Computed values

Hf4RhCu [P4/mmm], Au substituting for Cu, 1 in 4 by HSE06 hybrid DFT => substitutional energy -0.96 eV
Sc5Ga2Te [Fmmm], Al substituting for Ga, 1 in 8 by DFT-LDA (remark: doubtful: it includes the strain energy of another functional's geometry) => substitutional energy 0.67 eV
Pt₃HfSe₅Te₃ [P3m1], Sb at the Se position (site 4 of 5), substitution level 1/15 by rev-vdW-DF2 (remark: doubtful: it includes the strain energy of another functional's geometry) => substitutional energy 0.19 eV
MnZr₅Sb₃ [P6₃/mcm], W at the Zr position (8-fold site), substitution level 1/20 by HSE06 hybrid DFT (remark: doubtful) => substitutional energy 2.69 eV
Rb2NbCl6 [Fm-3m], Br substituting for Cl, 1 in 24 by PET-OMat-S (machine-learned potential) => substitutional energy 0.55 eV
Ag₂MgGeS₄ [Pmn2₁], Sb at the Ge position, substitution level 1/4 by r2SCAN meta-GGA => substitutional energy 1.55 eV
B2 CuPd, Lu at the Pd position, substitution level 1/16 by r2SCAN+SOC => substitutional energy -1.94 eV
CoMg [Fd-3m], Mn at the Co position (site 1 of 2), substitution level 1/12 by DFT-LDA (remark: doubtful: it includes the strain energy of another functional's geometry) => substitutional energy -0.22 eV
YB₆ [Pm-3m], Gd at the Y position, substitution level 1/8 by GGA-PBEsol => substitutional energy -0.41 eV
PtRu₂Nb [P4/mmm], Mo at the Nb position, substitution level 1/8 by r2SCAN+rVV10 => substitutional energy 1.00 eV
L10 PtNi, Na at the Ni position, substitution level 1/16 by GGA-PBEsol => substitutional energy 1.09 eV
ZnAgPO₄ [I-4], Sb at the P position, substitution level 1/5 by SevenNet-0 (machine-learned potential) => substitutional energy 4.56 eV
SnGe8Si3 [P1], Ga substituting for Ge (site 6 of 8), 1 in 16 by GGA-PBEsol => substitutional energy 0.21 eV
chalcopyrite GaCuTe₂, Pb at the Ga position, substitution level 1/8 by HSE06 hybrid DFT (remark: doubtful: it includes the strain energy of another functional's geometry) => substitutional energy 1.38 eV
HfBaS₃ [Cmmm], O at the S position (6-fold site), substitution level 1/18 by GGA-PBEsol => substitutional energy -2.62 eV
NiTi₂ [Fd-3m], Sn at the Ni position, substitution level 1/8 by MS1 (remark: doubtful: it includes the strain energy of another functional's geometry) => substitutional energy 0.33 eV